First-principles data

crystal & symmetry & case & functional & electron affinity [eV] \\
\hline
AgCd2GaS4 & Pmn21 & (010) surface, ending in Cd2S2 over GaS, from the bulk band edges & DFT-HSE06 & 4.42 \\
orthorhombic Cs$_2$Zn(N$_3$)$_4$ & Pca2$_1$, No. 29 & (010) facet, terminated by Cs (out of Cs$_2$N$_2$), with a half-occupied layer of N, a half-occupied layer of N, a half-occupied layer of N, CsN$_2$ (out of Cs$_2$N$_2$) and N beneath, from the bulk band edges & DFT-HSE06 & -0.09 \\